NaScGe₂O₆ pyroxene, (001) face, film thickness 8.0 Å by r2SCAN+D3(BJ)-ATM -> ionization energy 6.12 eV
copper sesquioxide (space group Fdd2), (010) face, film thickness 11.9 Å by LDA+U -> ionization energy 7.25 eV
BaMgH₄ (barium magnesium hydride) (space group Cmcm), (110) face, film thickness 7.9 Å by HSE06 -> ionization energy 3.96 eV
ordered Sn₀.₇₅Ge₀.₂₅SSe, neutral missing Se atom (v_Se) (site 1 of 4) in a sheet, 36-site supercell by r²SCAN -> ionization energy 5.80 eV
Pb₃CdS₄ (lead cadmium sulfide) (space group Imm2), (100) face, film thickness 6.1 Å by HSE12+SOC -> ionization energy 5.39 eV
GaVO4 (space group C2/m), (001) surface, 6.2 Å film by r²SCAN -> ionization energy 7.25 eV
ZnGePAs (space group Cc), (010) face, film thickness 7.8 Å by WC -> ionization energy 5.19 eV
InGa₂N₂As (space group P3m1), (112̄0) face, film thickness 3.6 Å by optB88-vdW -> ionization energy 5.44 eV